formula	case	method	remark	result
atomic Cl adsorbed on β-Si3N4(0001) with 6.0 Cl and 6.0 NH per nm²	adsorbate density 0.67 nm^-2	rev-vdW-DF2//r2SCAN+rVV10	not checked against measurements	adsorption energy (negative if bound) -0.47 eV; adsorption energy (against half a free Cl2 molecule) 0.94 eV
benzotriazole adsorbed on bare α-MoO3(010)	coverage 0.77 × 10¹⁴ cm⁻², molecular state	RPBE-D3//r2SCAN+rVV10	the gap nearly closes, so it's sensitive to the cell and method	adsorption energy (negative if bound) -0.43 eV
CH$_{3}$CH(CH$_{3}$)NC(CH$_{3}$)NC(CH$_{3}$)CH$_{3}$ on the Al/Ni-terminated (110) surface of NiAl	-	r2SCAN+rVV10//rev-vdW-DF2	the same calculation in rev-vdW-DF2 missed its lab check	adsorption energy (negative if bound) -1.94 eV; formation energy (against CH4(g), NH3(g) and H2(g)) 7.01 eV
SiHCl$_{3}$ on Si-terminated tetragonal MoSi$_{2}$(112) with 12.1 preadsorbed O atoms per nm²	lateral cell area: 1.24 nm²	RPBE//rev-vdW-DF2	the same calculation in rev-vdW-DF2 missed its lab check on clean surfaces; the surface itself rearranges; the layer has a lower arrangement that the search missed; may include a further rebuilding of the surface	adsorption energy (negative if bound) 0.27 eV
pyridine adsorbed on aminated monoclinic HfO2(001), with 3.8 bridging NH2 and 3.8 bridging OH per nm²	coverage 0.95 × 10¹⁴ cm⁻², molecular state	RPA+rSE@PBEsol//r2SCAN+rVV10	not checked against measurements; the surface is metastable, as it has a lower form	adsorption energy (negative if bound) -0.90 eV
Si(CH3)3(N(C(CH3)(NCH3))(CH3)) adsorbed on Ru(0001)	-	RPBE//rev-vdW-DF2	the same calculation in rev-vdW-DF2 missed its lab check	adsorption energy (negative if bound) 0.62 eV; formation energy (against CH4(g), NH3(g), SiH4(g) and H2(g)) 7.02 eV
SiH$_{2}$Cl$_{2}$ on clean Mo(110)	coverage 0.89 × 10¹⁴ cm⁻², molecular state	rev-vdW-DF2	the same calculation in r2SCAN+rVV10 missed its lab check; at best metastable, as a reacted form is lower in r2SCAN+rVV10	adsorption energy (negative if bound) -2.58 eV
SiH$_{3}$I adsorbed on Si-terminated PtSi(011) (axes b < a < c)	-	optB88-vdW//rev-vdW-DF2	the same calculation in rev-vdW-DF2 missed its lab check	adsorption energy (negative if bound) -0.53 eV; formation energy (against SiH4(g), HI(g) and H2(g)) -1.20 eV
BuOH adsorbed on amorphous SiO2 with 4.1 OH per nm²	coverage 0.69 × 10¹⁴ cm⁻², molecular state	HSE06-D3//r2SCAN+rVV10	the same calculation in r2SCAN+rVV10 missed its lab check; one small patch, and a learned potential made the glass; the surface is metastable, as it has a lower form	adsorption energy (negative if bound) -1.23 eV
atomic oxygen adsorbed on the GaN(10$\bar{1}$0) surface with one NH$_{2}$ on each topmost Ga atom and one H on each topmost N atom	adsorbate density 1.01 nm^-2	ωB97M-V//r2SCAN+rVV10	not checked against measurements; at best metastable, as a reacted form is lower in r2SCAN+rVV10	adsorption energy (negative if bound) -2.65 eV; adsorption energy (against half a free O2 molecule) 0.02 eV
H2O adsorbed on Si(100)-(2×1), with one OH and one H on each dimer, and every OH on the same side of the row	coverage 0.85 per nm², intact	CCSD(T)-corrected RPA+rSE//r2SCAN+rVV10	not checked against measurements	adsorption energy (negative if bound) -0.62 eV
MoH2Cp2 adsorbed on Mo/N-terminated β-Mo2N(001)	-	optB88-vdW//rev-vdW-DF2	the same calculation in rev-vdW-DF2 missed its lab check	adsorption energy (negative if bound) -3.81 eV; formation energy (against Mo(s), CH4(g) and H2(g)) 7.97 eV